First-principles data

1. triclinic Sc11Bi12AcO36 in P1, triclinic: r2SCAN density 7.52 g/cm³, cohesive energy 5.49 eV/atom
2. orthorhombic MnNiF8 in P2_12_12, orthorhombic: r2SCAN+rVV10 volume 10.8 Å³ per atom
3. orthorhombic Ca2AsN3 in Cmc2_1, orthorhombic: r2SCAN net magnetic moment 0.00 μB per atom
4. cubic V2TiO7 in Pa-3, cubic, neutral vanadium vacancy (Vac(V)), V-rich limit: r2SCAN formation energy 11.35 eV
5. monoclinic Sc2TeI4 in C2/m, monoclinic: r2SCAN+rVV10 volume 36.3 Å³ per atom
6. trigonal AlBe4C2N in P3m1, trigonal: HSE06 theoretical band gap 1.90 eV
7. hexagonal Tc3Sc2Ge in P6_3/mmc, hexagonal: r2SCAN net magnetic moment 0.00 μB per atom
8. monoclinic PbTl15Au31NiSb4P28 in Pm, monoclinic: LDA formation energy -0.12 eV per atom
9. cubic InTaRu2 in Fm-3m, cubic: HSE06 theoretical band gap 0.41 eV
10. tetragonal Ru4ThCsSi2P2 in P4/mmm, tetragonal: r2SCAN+rVV10 volume 20.0 Å³ per atom
11. monoclinic Al3Mn4 in C2/m, monoclinic: r2SCAN largest atomic moment 3.48 μB, magnetisation 0.00 T, size of the spin polarisation at Fermi level 0.00 %, lead of parallel spins over the best other order -87 meV per magnetic atom
12. trigonal AlGaNi2Si in P3m1, trigonal, (01-11) surface plane: the study of adsorption in HSE06 (starting from r2SCAN's structures) adsorption energy of H by HSE06 -0.36 eV